Relaxed structures from a DFT study of the Ga vacancy at the Ga core of the perfect 60° dislocation in GaAs (F-43m)

They can include metastable forms and reference structures, such as a clean host or a free molecule. Learned potentials proposed many of the starting structures, and made any amorphous part.

The defect in the dipole's cell (As288Ga287, charge -1), relaxed in r2SCAN:
575
Lattice="18.9511 -19.7375 -0.8986 22.6495 19.7375 0.508 0 0 16.0337" pbc="T T T"
As 24.87 -0.385 -0.186
Ga 27.108 0.538 -0.169
As 23.038 -3.686 0.022
Ga 18.34 -2.879 0.002
Ga 25.345 -2.826 0.028
Ga 23.189 -6.153 0.145
As 16.103 -3.754 0.083
As 20.621 -16.865 0.202
Ga 23.006 -16.029 0.201
As 23.18 -13.56 0.231
As 25.604 -10.273 0.231
Ga 20.923 -9.448 0.219
As 20.881 -6.984 0.163
As 27.959 -6.911 0.212
Ga 16.264 -6.196 0.218
As 30.34 -3.425 0.197
Ga 16.063 -16.042 0.264
As 16.254 -13.586 0.313
Ga 25.546 -12.766 0.251
Ga 18.561 -12.745 0.255
As 18.618 -10.286 0.259
Ga 27.95 -9.433 0.276
Ga 30.299 -5.979 0.282
Ga 14.052 -9.487 0.372
As 14.008 -7.061 0.38
Ga 11.642 -3.019 0.411
As 11.135 -0.643 0.38
As 11.769 -10.297 0.488
Ga 32.859 -2.717 0.487
Ga 9.472 -6.372 0.611
As 7.16 -7.052 0.718
As 9.468 -3.988 0.737
As 40.4 -0.44 0.657
As 33.389 -0.288 0.743
Ga 35.818 0.444 0.696
Ga 31.622 3.978 0.678
As 36.388 2.868 0.832
Ga 5.165 -2.861 0.868
Ga 34.413 7.03 0.92
Ga 1.175 0.435 1.041
As 32.109 6.345 0.995
As 5.7 -0.443 1.066
Ga 8.127 0.328 1.063
As 8.817 2.742 1.136
Ga 27.629 7.005 1.246
Ga 29.815 10.276 1.153
Ga 11.359 3.45 1.27
As 11.315 6.002 1.255
Ga 13.654 6.923 1.336
As 13.658 9.445 1.283
As 27.544 9.442 1.27
Ga 25.337 13.573 1.337
As 18.417 6.149 1.422
As 25.352 6.17 1.376
Ga 20.728 6.975 1.419
As 20.677 9.438 1.384
Ga 16.004 10.273 1.356
Ga 22.985 10.27 1.359
As 23.03 12.729 1.379
As 16.061 12.762 1.357
Ga 18.423 13.557 1.396
As 25.501 16.029 1.413
As 14.448 -0.545 1.549
As 16.268 2.834 1.477
As 23.283 2.863 1.539
Ga 18.578 3.683 1.514
Ga 25.548 3.72 1.458
As 18.61 16.021 1.452
Ga 20.985 16.858 1.459
Ga 16.68 0.383 1.679
As 30.023 1.531 1.75
As 21.371 -0.439 1.771
Ga 23.628 0.42 1.765
As 28.353 -0.244 1.885
As 19.523 -3.717 2.028
Ga 21.8 -2.881 1.994
As 26.644 -3.589 2.073
Ga 14.93 -2.935 2.069
Ga 29.016 -2.691 2.148
As 17.159 -16.889 2.242
Ga 19.504 -16.027 2.211
Ga 22.029 -12.731 2.233
As 22.093 -10.262 2.224
Ga 24.426 -9.438 2.223
As 17.417 -7.018 2.222
As 24.404 -6.955 2.164
Ga 19.695 -6.173 2.157
Ga 26.735 -6.091 2.189
As 19.696 -13.567 2.251
Ga 15.146 -12.739 2.325
As 29.117 -10.317 2.298
Ga 17.469 -9.466 2.266
As 31.474 -6.884 2.314
As 15.183 -10.301 2.36
Ga 12.859 -6.278 2.402
As 12.746 -3.862 2.391
Ga 10.615 -9.552 2.52
Ga 33.851 -6.111 2.454
As 33.996 -3.626 2.498
As 10.602 -7.146 2.585
Ga 36.43 -2.86 2.559
Ga 6.073 -6.213 2.745
As 36.916 -0.427 2.672
Ga 39.308 0.414 2.664
Ga 32.274 0.86 2.665
As 6.155 -3.78 2.847
Ga 8.457 -3.097 2.784
As 32.848 3.216 2.763
Ga 35.226 3.811 2.764
As 35.495 6.219 2.914
As 2.257 -0.423 3.035
Ga 30.969 7.043 3.032
As 9.044 -0.729 3.09
Ga 4.636 0.432 3.067
As 5.192 2.861 3.099
Ga 7.645 3.618 3.134
As 28.791 5.977 3.131
As 30.946 9.46 3.124
Ga 28.906 3.405 3.176
As 7.755 6.111 3.16
Ga 10.137 6.89 3.238
As 12.674 2.703 3.314
Ga 12.487 10.323 3.265
Ga 26.415 10.279 3.272
As 26.431 12.72 3.323
Ga 13.148 0.231 3.433
Ga 14.998 3.634 3.436
As 14.885 6.121 3.365
As 21.9 6.152 3.429
Ga 17.216 6.963 3.411
Ga 24.185 6.987 3.37
As 17.183 9.441 3.369
As 24.127 9.44 3.352
Ga 19.515 10.258 3.386
As 19.572 12.724 3.397
Ga 21.903 13.556 3.391
Ga 24.428 16.878 3.431
As 19.797 2.857 3.543
As 26.594 2.858 3.508
Ga 22.082 3.697 3.52
As 22.092 16.015 3.451
As 17.904 -0.446 3.732
Ga 20.167 0.408 3.734
As 24.789 -0.47 3.82
Ga 26.998 0.453 3.794
As 23.011 -3.725 4.028
Ga 18.338 -2.882 4.01
Ga 25.317 -2.887 4.039
As 16.1 -3.756 4.092
As 20.622 -16.866 4.202
Ga 16.012 -16.042 4.221
Ga 23.006 -16.028 4.204
As 23.179 -13.56 4.236
As 25.603 -10.273 4.238
Ga 20.915 -9.461 4.225
As 20.867 -7.002 4.169
As 27.957 -6.912 4.219
Ga 16.263 -6.198 4.225
Ga 23.174 -6.182 4.152
As 30.338 -3.431 4.219
As 16.243 -13.59 4.312
Ga 18.553 -12.752 4.259
Ga 25.546 -12.765 4.257
As 18.609 -10.295 4.265
Ga 27.95 -9.433 4.28
Ga 30.299 -5.986 4.288
Ga 14.056 -9.486 4.381
As 14.006 -7.062 4.389
Ga 11.641 -3.028 4.416
As 11.135 -0.652 4.387
As 11.773 -10.292 4.506
Ga 32.845 -2.688 4.478
Ga 9.468 -6.384 4.616
As 33.321 -0.23 4.632
Ga 35.783 0.47 4.644
As 7.157 -7.073 4.718
As 9.467 -3.998 4.743
As 40.402 -0.442 4.652
As 36.307 2.896 4.748
Ga 5.165 -2.862 4.876
Ga 1.176 0.434 5.041
Ga 32.082 3.969 4.981
Ga 34.416 7.04 4.951
As 5.699 -0.443 5.073
Ga 8.126 0.328 5.071
As 8.818 2.742 5.144
As 32.107 6.359 5.05
Ga 27.634 6.926 5.145
Ga 29.812 10.251 5.145
As 27.55 9.387 5.22
As 29.872 3.119 5.344
Ga 11.363 3.451 5.279
As 11.317 6.002 5.264
Ga 13.657 6.922 5.345
As 13.659 9.445 5.291
Ga 25.337 13.573 5.339
As 18.418 6.148 5.431
As 25.34 6.162 5.37
Ga 20.727 6.973 5.427
As 20.677 9.436 5.391
Ga 16.005 10.271 5.363
Ga 22.985 10.267 5.36
As 23.031 12.726 5.385
As 16.063 12.761 5.359
Ga 18.424 13.556 5.402
As 25.501 16.028 5.419
As 16.269 2.834 5.485
Ga 18.577 3.682 5.521
Ga 25.468 3.724 5.494
As 18.611 16.02 5.453
Ga 20.986 16.856 5.463
As 14.449 -0.542 5.558
As 23.228 2.846 5.556
Ga 16.68 0.383 5.689
As 21.36 -0.449 5.784
As 28.268 -0.367 5.838
Ga 23.616 0.407 5.781
As 19.519 -3.722 6.036
Ga 21.796 -2.889 6.003
As 26.602 -3.666 6.087
Ga 14.932 -2.93 6.078
As 17.132 -16.88 6.212
Ga 19.486 -16.031 6.2
Ga 22.022 -12.741 6.24
As 22.083 -10.275 6.232
Ga 24.415 -9.458 6.233
As 17.416 -7.018 6.23
As 24.384 -6.984 6.173
Ga 19.694 -6.177 6.166
Ga 26.712 -6.141 6.203
Ga 28.945 -2.768 6.154
Ga 30.246 0.902 6.186
As 19.689 -13.572 6.255
Ga 15.163 -12.735 6.337
As 29.116 -10.315 6.305
Ga 17.473 -9.465 6.275
As 31.476 -6.883 6.321
As 15.189 -10.299 6.37
Ga 12.867 -6.267 6.412
Ga 33.851 -6.103 6.449
As 12.749 -3.854 6.401
Ga 10.633 -9.523 6.535
As 34.002 -3.61 6.481
As 10.61 -7.124 6.596
Ga 36.436 -2.849 6.555
As 36.904 -0.41 6.629
Ga 39.301 0.421 6.648
Ga 6.075 -6.221 6.745
Ga 8.459 -3.1 6.79
Ga 32.556 0.708 6.809
Ga 35.43 3.784 6.843
As 6.156 -3.786 6.851
As 33.15 3.073 6.941
As 35.523 6.207 6.93
As 2.255 -0.421 7.039
As 9.044 -0.73 7.096
Ga 4.633 0.435 7.072
As 5.189 2.863 7.105
Ga 7.643 3.619 7.141
Ga 30.993 7.114 7.086
As 30.961 9.517 7.14
As 7.754 6.112 7.167
As 28.708 6.333 7.241
Ga 10.137 6.892 7.245
Ga 26.421 10.248 7.246
As 12.68 2.707 7.325
Ga 28.728 3.941 7.302
Ga 12.488 10.322 7.273
As 26.436 12.7 7.312
Ga 13.151 0.235 7.443
Ga 15.008 3.636 7.45
As 14.888 6.122 7.375
As 21.904 6.15 7.437
Ga 17.22 6.962 7.422
Ga 24.189 6.991 7.38
As 17.186 9.44 7.376
As 24.126 9.44 7.356
Ga 19.518 10.257 7.395
As 19.573 12.724 7.403
Ga 21.903 13.555 7.397
Ga 24.426 16.881 7.436
As 26.591 2.903 7.522
Ga 22.059 3.695 7.544
As 22.091 16.015 7.457
As 19.783 2.853 7.56
As 17.902 -0.447 7.743
Ga 20.164 0.404 7.748
As 24.825 -0.439 7.826
Ga 27.049 0.486 7.794
As 23.015 -3.714 8.039
Ga 18.337 -2.883 8.019
Ga 25.322 -2.875 8.048
As 16.1 -3.755 8.101
As 20.607 -16.864 8.201
Ga 22.996 -16.031 8.208
As 23.176 -13.563 8.244
As 25.601 -10.279 8.248
Ga 20.92 -9.457 8.235
As 20.87 -6.996 8.179
As 27.956 -6.924 8.23
Ga 16.265 -6.196 8.235
Ga 23.177 -6.176 8.161
As 30.336 -3.438 8.22
Ga 16.107 -16.041 8.259
As 16.264 -13.585 8.326
Ga 25.544 -12.77 8.266
Ga 18.566 -12.746 8.27
As 18.616 -10.289 8.274
Ga 27.949 -9.442 8.292
Ga 30.299 -5.99 8.297
Ga 14.063 -9.483 8.391
As 14.009 -7.059 8.399
Ga 11.645 -3.019 8.427
As 11.135 -0.644 8.396
As 11.781 -10.291 8.515
Ga 32.882 -2.746 8.5
Ga 9.473 -6.368 8.628
As 40.395 -0.433 8.646
As 7.161 -7.049 8.732
As 33.529 -0.336 8.739
Ga 35.919 0.437 8.69
As 9.47 -3.985 8.754
As 36.453 2.863 8.819
Ga 5.163 -2.858 8.877
Ga 1.171 0.435 9.043
Ga 32.133 3.965 8.984
Ga 34.438 7.039 8.959
As 5.694 -0.439 9.078
Ga 8.123 0.33 9.076
As 32.128 6.355 9.062
As 8.815 2.743 9.151
As 29.901 3.126 9.242
Ga 29.817 10.279 9.169
Ga 11.361 3.453 9.286
As 11.316 6.004 9.271
Ga 27.561 7.091 9.263
As 13.659 9.446 9.298
As 27.522 9.505 9.275
Ga 25.339 13.567 9.334
As 18.425 6.15 9.443
As 25.323 6.18 9.396
Ga 13.657 6.924 9.353
Ga 20.736 6.973 9.44
As 20.682 9.436 9.401
Ga 16.006 10.276 9.367
Ga 22.99 10.267 9.373
As 23.032 12.727 9.392
As 16.061 12.767 9.361
Ga 18.424 13.561 9.406
As 25.501 16.025 9.419
As 16.282 2.839 9.505
Ga 25.454 3.736 9.519
As 18.612 16.028 9.453
Ga 20.987 16.864 9.467
As 14.452 -0.537 9.568
As 23.223 2.853 9.579
Ga 18.596 3.685 9.551
Ga 16.685 0.388 9.701
As 21.372 -0.443 9.793
As 28.278 -0.358 9.85
Ga 23.632 0.414 9.792
As 19.521 -3.717 10.046
Ga 21.798 -2.884 10.014
As 26.607 -3.658 10.094
Ga 14.936 -2.926 10.088
Ga 30.28 0.901 10.096
Ga 19.515 -16.029 10.226
As 22.087 -10.271 10.242
Ga 24.418 -9.455 10.242
As 17.42 -7.014 10.239
As 24.387 -6.979 10.182
Ga 19.697 -6.172 10.175
Ga 26.714 -6.136 10.21
Ga 28.954 -2.768 10.158
As 17.18 -16.886 10.258
As 19.699 -13.569 10.267
Ga 15.173 -12.731 10.347
Ga 22.029 -12.738 10.251
As 29.116 -10.32 10.316
Ga 17.479 -9.461 10.285
As 31.475 -6.889 10.332
As 15.197 -10.296 10.379
Ga 12.871 -6.262 10.421
As 12.752 -3.848 10.411
Ga 10.639 -9.518 10.542
Ga 33.856 -6.128 10.468
As 34.017 -3.648 10.51
As 10.615 -7.119 10.604
Ga 36.452 -2.866 10.573
As 36.979 -0.437 10.682
Ga 39.348 0.416 10.677
Ga 6.072 -6.195 10.754
Ga 8.459 -3.088 10.799
Ga 32.59 0.717 10.773
Ga 35.469 3.787 10.849
As 6.154 -3.765 10.859
As 33.19 3.075 10.936
As 35.535 6.21 10.941
As 2.245 -0.421 11.047
As 9.045 -0.721 11.104
Ga 4.627 0.432 11.081
As 5.181 2.861 11.112
Ga 7.638 3.616 11.149
Ga 31.007 7.11 11.102
As 30.968 9.516 11.148
As 7.752 6.109 11.177
As 28.724 6.323 11.24
As 12.676 2.71 11.331
Ga 28.778 3.917 11.274
Ga 10.135 6.888 11.254
Ga 12.487 10.319 11.282
Ga 26.397 10.316 11.296
As 26.425 12.749 11.337
Ga 13.151 0.239 11.45
As 14.888 6.125 11.383
Ga 17.22 6.968 11.429
Ga 24.186 6.992 11.412
As 17.185 9.447 11.383
As 24.124 9.447 11.377
Ga 19.518 10.263 11.402
As 19.572 12.731 11.41
Ga 21.905 13.561 11.406
Ga 24.428 16.876 11.443
As 26.627 2.912 11.528
Ga 15.002 3.639 11.456
As 21.906 6.154 11.46
As 22.089 16.022 11.464
As 19.829 2.866 11.592
Ga 22.125 3.701 11.602
As 17.915 -0.438 11.752
As 24.839 -0.431 11.837
Ga 20.18 0.415 11.76
Ga 27.067 0.495 11.816
As 23.02 -3.707 12.047
Ga 18.343 -2.875 12.029
As 16.106 -3.749 12.11
Ga 25.327 -2.867 12.056
As 20.621 -16.866 12.227
Ga 23.005 -16.031 12.226
Ga 20.922 -9.453 12.244
As 20.873 -6.992 12.188
As 27.957 -6.919 12.239
Ga 16.269 -6.191 12.244
Ga 23.18 -6.17 12.17
As 30.34 -3.434 12.227
Ga 16.097 -16.042 12.28
As 16.268 -13.586 12.336
As 23.179 -13.562 12.256
Ga 25.545 -12.768 12.276
Ga 18.57 -12.745 12.28
As 18.618 -10.288 12.285
As 25.602 -10.276 12.257
Ga 27.95 -9.438 12.301
Ga 30.3 -5.987 12.306
Ga 14.066 -9.481 12.399
As 14.014 -7.056 12.407
Ga 11.645 -3.012 12.435
As 11.136 -0.637 12.404
As 11.785 -10.29 12.52
Ga 32.886 -2.741 12.505
Ga 9.475 -6.361 12.634
As 7.16 -7.028 12.732
As 40.403 -0.437 12.686
As 33.524 -0.333 12.725
Ga 35.913 0.436 12.693
As 9.471 -3.979 12.76
As 36.437 2.865 12.848
Ga 5.163 -2.858 12.893
Ga 32.157 3.929 12.969
Ga 34.423 7.038 12.963
As 5.693 -0.439 13.089
Ga 8.122 0.329 13.087
Ga 1.177 0.432 13.066
As 32.123 6.338 13.08
As 8.813 2.743 13.16
As 29.921 3.13 13.244
Ga 29.814 10.306 13.162
Ga 11.358 3.452 13.295
As 11.315 6.003 13.281
Ga 27.583 7.088 13.263
As 13.659 9.446 13.308
As 27.532 9.507 13.277
As 25.352 6.179 13.414
Ga 13.655 6.924 13.361
As 20.677 9.442 13.411
Ga 16.006 10.272 13.381
Ga 22.985 10.275 13.386
As 23.029 12.733 13.404
As 16.064 12.759 13.381
Ga 18.425 13.557 13.421
Ga 25.335 13.579 13.367
As 25.498 16.034 13.439
As 16.272 2.839 13.505
Ga 18.58 3.687 13.548
As 18.42 6.153 13.451
Ga 20.731 6.979 13.454
As 18.615 16.022 13.478
Ga 20.989 16.861 13.484
As 14.452 -0.535 13.574
As 23.368 2.888 13.632
Ga 25.666 3.745 13.628
Ga 16.684 0.39 13.705
As 21.395 -0.422 13.802
Ga 23.659 0.439 13.807
As 28.275 -0.35 13.878
Ga 21.81 -2.866 14.023
As 19.532 -3.707 14.055
As 26.61 -3.65 14.102
Ga 14.938 -2.922 14.095
Ga 30.271 0.913 14.117
Ga 19.505 -16.03 14.242
As 17.423 -7.01 14.249
As 24.389 -6.974 14.191
Ga 19.702 -6.164 14.185
Ga 26.715 -6.128 14.218
Ga 28.953 -2.751 14.159
As 17.161 -16.886 14.281
As 19.696 -13.57 14.279
Ga 22.027 -12.737 14.261
As 22.087 -10.27 14.251
As 29.116 -10.315 14.325
Ga 17.478 -9.459 14.294
Ga 24.418 -9.451 14.251
As 31.475 -6.882 14.342
Ga 15.169 -12.732 14.352
As 15.195 -10.296 14.389
Ga 12.876 -6.253 14.428
As 12.754 -3.841 14.418
Ga 10.65 -9.497 14.543
Ga 33.853 -6.116 14.481
As 34.007 -3.632 14.529
As 10.621 -7.102 14.61
Ga 36.439 -2.858 14.588
As 36.924 -0.425 14.719
Ga 39.313 0.417 14.701
Ga 32.57 0.712 14.748
Ga 6.073 -6.21 14.771
Ga 8.458 -3.095 14.809
As 6.155 -3.777 14.871
Ga 35.42 3.79 14.873
As 35.532 6.21 14.94
As 33.139 3.07 14.971
As 9.044 -0.727 15.113
As 2.256 -0.42 15.065
Ga 4.635 0.433 15.095
As 5.19 2.862 15.126
Ga 30.986 7.199 15.092
As 30.975 9.583 15.141
Ga 7.643 3.619 15.16
As 7.754 6.112 15.187
As 28.744 6.329 15.226
As 12.673 2.706 15.339
Ga 10.136 6.891 15.264
Ga 12.487 10.324 15.291
Ga 26.415 10.277 15.318
As 14.884 6.122 15.391
Ga 17.215 6.965 15.438
Ga 24.194 6.996 15.416
As 17.184 9.443 15.396
As 24.125 9.446 15.383
Ga 19.515 10.261 15.414
As 19.572 12.727 15.424
As 26.431 12.721 15.353
Ga 21.902 13.559 15.419
Ga 13.149 0.234 15.458
Ga 14.999 3.636 15.462
Ga 29.345 3.975 15.53
As 21.908 6.154 15.461
As 22.091 16.018 15.479
Ga 24.426 16.882 15.46
As 19.803 2.861 15.574
As 27.001 2.997 15.646
Ga 22.089 3.697 15.565
As 17.908 -0.443 15.756
Ga 20.171 0.412 15.759
